Calculated properties

## Ti2VIr3 in P4/mmm, (101) surface, 11.0 Å film
r2SCAN results
calculated band gap: 0.00 eV

## SrZn₂Al₂ in I4/mmm, No. 139
TM results
calculated band gap: 0.00 eV

## Y₅Bi₄Se(100) slab in I4/m, No. 87, t_film = 14.5 Å
PBEsol results
calculated band gap: 0.00 eV

## Zr₄Zn₂O in P-1, No. 2
HSE12s results
calculated band gap: 0.00 eV